Calculated properties

Within DFT (PBEsol), a neutral N vacancy in orthorhombic Si2N2O [Cmc21] (calculated in a cell of 30 atoms) is found to have a net spin moment of the cell of 1 μB and a largest spin moment on one atom of 0.166 μB.

Within DFT-LDA, a neutral Ga vacancy (next to 4 P) in tetragonal Ga2AsP [P-4m2] (calculated in a cell of 32 atoms) (remark: doubtful) is found to have a net spin moment of the cell of 0.000 μB and a largest spin moment on one atom of 0.000 μB.